First-principles data

r2SCAN + spin-orbit coupling run on Sr3AsN (Imma) finished: magnitude of the valence-band spin splitting = 0.00 meV, valence-band linear Rashba/Dresselhaus spin-splitting coefficient = 0.00 eV Å, conduction-electron spin splitting = 0.00 meV, coefficient α of the linear-in-k spin splitting in the conduction band = 0.00 eV Å
r2SCAN + spin-orbit coupling run on LiAgCl4 (C2/c) finished: magnitude of the valence-band spin splitting = 0.00 meV, valence-band linear Rashba/Dresselhaus spin-splitting coefficient = 0.00 eV Å, conduction-electron spin splitting = 0.00 meV, coefficient α of the linear-in-k spin splitting in the conduction band = 0.00 eV Å
r2SCAN + spin-orbit coupling run on InSn2Br5 (I4/mcm) finished: magnitude of the valence-band spin splitting = 0.00 meV, valence-band linear Rashba/Dresselhaus spin-splitting coefficient = 0.00 eV Å, conduction-electron spin splitting = 0.00 meV, coefficient α of the linear-in-k spin splitting in the conduction band = 0.00 eV Å
r2SCAN + spin-orbit coupling run on Ag6AtCl5 (C2/m) finished: magnitude of the valence-band spin splitting = 0.00 meV, valence-band linear Rashba/Dresselhaus spin-splitting coefficient = 0.00 eV Å, conduction-electron spin splitting = 0.00 meV, coefficient α of the linear-in-k spin splitting in the conduction band = 0.00 eV Å
r2SCAN + spin-orbit coupling run on NaPH2 (C2/c) finished: magnitude of the valence-band spin splitting = 0.00 meV, valence-band linear Rashba/Dresselhaus spin-splitting coefficient = 0.00 eV Å, conduction-electron spin splitting = 0.00 meV, coefficient α of the linear-in-k spin splitting in the conduction band = 0.00 eV Å
r2SCAN + spin-orbit coupling run on C5H8NO8PSr2 (P-1) finished: magnitude of the valence-band spin splitting = 0.00 meV, valence-band linear Rashba/Dresselhaus spin-splitting coefficient = 0.00 eV Å, conduction-electron spin splitting = 0.00 meV, coefficient α of the linear-in-k spin splitting in the conduction band = 0.00 eV Å
r2SCAN + spin-orbit coupling run on C8H5FeNO2S (P2_1/m) finished: magnitude of the valence-band spin splitting = 0.00 meV, valence-band linear Rashba/Dresselhaus spin-splitting coefficient = 0.00 eV Å, conduction-electron spin splitting = 0.00 meV, coefficient α of the linear-in-k spin splitting in the conduction band = 0.00 eV Å
r2SCAN + spin-orbit coupling run on KSb3O4Cl2 (Amm2) finished: magnitude of the valence-band spin splitting = 11 meV, conduction-electron spin splitting = 26 meV, coefficient α of the linear-in-k spin splitting in the conduction band = 0.53 eV Å
r2SCAN + spin-orbit coupling run on CsLiIn2Cl8 (R-3) finished: magnitude of the valence-band spin splitting = 0.00 meV, valence-band linear Rashba/Dresselhaus spin-splitting coefficient = 0.00 eV Å, conduction-electron spin splitting = 0.00 meV, coefficient α of the linear-in-k spin splitting in the conduction band = 0.00 eV Å
r2SCAN + spin-orbit coupling run on Rb2AuBrF8 (Immm) finished: magnitude of the valence-band spin splitting = 0.00 meV, valence-band linear Rashba/Dresselhaus spin-splitting coefficient = 0.00 eV Å, conduction-electron spin splitting = 0.00 meV, coefficient α of the linear-in-k spin splitting in the conduction band = 0.00 eV Å
r2SCAN + spin-orbit coupling run on K2Co2PtO6 (C2/m) finished: magnitude of the valence-band spin splitting = 0.00 meV, valence-band linear Rashba/Dresselhaus spin-splitting coefficient = 0.00 eV Å, conduction-electron spin splitting = 0.00 meV, coefficient α of the linear-in-k spin splitting in the conduction band = 0.00 eV Å
r2SCAN + spin-orbit coupling run on SrZn3(CO3)4 (R32) finished: magnitude of the valence-band spin splitting = 0.00 meV, conduction-electron spin splitting = 0.00 meV
r2SCAN + spin-orbit coupling run on Li2Pb2O3 (P2_1/c) finished: magnitude of the valence-band spin splitting = 0.00 meV, valence-band linear Rashba/Dresselhaus spin-splitting coefficient = 0.00 eV Å, conduction-electron spin splitting = 0.00 meV, coefficient α of the linear-in-k spin splitting in the conduction band = 0.00 eV Å
r2SCAN + spin-orbit coupling run on C16H36I8N4O4Pb3 (P-1) finished: magnitude of the valence-band spin splitting = 0.00 meV, valence-band linear Rashba/Dresselhaus spin-splitting coefficient = 0.00 eV Å, conduction-electron spin splitting = 0.00 meV, coefficient α of the linear-in-k spin splitting in the conduction band = 0.00 eV Å
r2SCAN + spin-orbit coupling run on C6H4BrNO2Pb (C2/c) finished: magnitude of the valence-band spin splitting = 0.00 meV, valence-band linear Rashba/Dresselhaus spin-splitting coefficient = 0.00 eV Å, conduction-electron spin splitting = 0.00 meV, coefficient α of the linear-in-k spin splitting in the conduction band = 0.00 eV Å
r2SCAN + spin-orbit coupling run on MgSn(SO4)2 (C2/m) finished: magnitude of the valence-band spin splitting = 0.00 meV, valence-band linear Rashba/Dresselhaus spin-splitting coefficient = 0.00 eV Å, conduction-electron spin splitting = 0.00 meV, coefficient α of the linear-in-k spin splitting in the conduction band = 0.00 eV Å